Calculated properties

KLiCu2Cl4 in I222, orthorhombic
functional: r²SCAN
formation energy: -1.37 eV/atom